Simulation summary

Within r2SCAN+rVV10, one Xe atom in amorphous SiO2 (at one cell's bottleneck, in a ring of 9 Si and 9 O atoms, centred 2.59 Å from the nearest atom of the undisturbed glass, closest contact Xe to O 2.93 Å, at the transition state) (remark: a learned potential made the glass) is found to have a xenon partial charge from Bader analysis of 0.05 e, a maximum atomic displacement of the glass of 0.45 Å and a strain energy E_strain of the host glass of 0.37 eV.